DFT results

At the RPBE//r²SCAN+rVV10 level, a neutral P atom on N's site in H-covered GaN(000-1) (H on three top atoms in four, 1.05 nm² cell) (remark: r2SCAN+rVV10 missed its lab check) shows an E_seg from atomic layer 5 to a covered surface-layer site (negative if favourable) of -0.24 eV, a segregation energy from the fifth atomic layer to a threefold site in the top atomic layer (negative if favorable) of -1.86 eV and an E_seg (atomic layer 5 → 3, negative if favorable) of -0.28 eV.